{"compound": "Sr2CrN3", "space_group": "P-1", "system": "(001) surface, 6.0 Å film", "method": "GGA-PBEsol", "IP [eV]": 3.37}